According to r²SCAN+U, Ba5SrLa2Fe4O15 (Cc) has a mass density of 5.88 g cm⁻³ and an energy above the lowest-energy combination of other phases of -13 meV atom⁻¹.

At the DFT (r2SCAN) level, a neutral Se-site vacancy (V_{Se}) in Nb3AsSe3 (No. 176) shows a total magnetic moment change ΔM upon vacancy formation of 0.00 μ_B.

At the DFT (r2SCAN) level, MgCd2Se3 (No. 44) shows a mean atomic volume of 27.9 A^3/atom.

At the the study of adsorption in HSE06+D4 (starting from r²SCAN+rVV10's structures) level, AgCdInSe3 (010) (No. 8) (remark: at this coverage) shows a hydrogen adsorption energy E_ads at the HSE06-D4 level of 1.25 eV.

At the DFT (r2SCAN) level, Zn in dilute solid solution in GaZr4N3 (No. 194) shows a ΔH_sol(Zn on Zr site) of 1.84 eV, a solution energy of Zn on the Zr site at saturation of 2.07 eV and a change in supercell volume on replacing one zirconium atom with zinc of 0.1 Å^3.

According to DFT (r2SCAN), Y36W5SbO72 (No. 2) has a mean atomic volume of 13.5 A^3/atom.

According to DFT (r2SCAN), ZrRu3B (No. 221) has a net magnetization of 0.00 μB/atom.

According to r²SCAN+rVV10, La4ScTe5 (No. 166) has a K0 of 62 GPa.

At the DFT (r2SCAN) level, K2HfO3 (11-20) (No. 193) shows an ionization potential (IP) of 3.97 eV.

At the DFT (r2SCAN) level, the (10-13) surface of GdAl2Ge2 (P-3m1) shows a work function of 4.10 eV.

At the DD-r²SCANH with spin-orbit coupling level, Y3BiS6 (No. 4) shows a minimum direct energy gap less the fundamental gap with the dielectric-dependent hybrid DD-r²SCANH of 0.05 eV.

According to DFT (r2SCAN), LaNi2Ge3 (No. 139) has a formation energy from the elements of -0.56 eV per atom.

According to HSE06+D3, TlCdCl3 (Pnma) has a calculated minimum direct band gap of 4.48 eV, a calculated band gap with SOC of 3.86 eV, a mass density of 5.32 g cm⁻³ and an energy above the lowest-energy combination of other phases of -35 meV atom⁻¹. Experimentally, TlCdCl3 (phase not stated) has a density of 5.31 g/cm³.

According to DFT (r2SCAN), Y4TiN4 (No. 87) has a mean atomic volume of 15.2 A^3/atom.

According to DFT (r2SCAN), Cu4ZrS4 (001) (No. 121) has an ionization potential (IP) of 5.98 eV.

According to DFT (r2SCAN), Sc4PdZn3 (104) (No. 123) has an adsorption energy of the undissociated H2S molecule with the r²SCAN meta-GGA of -0.91 eV.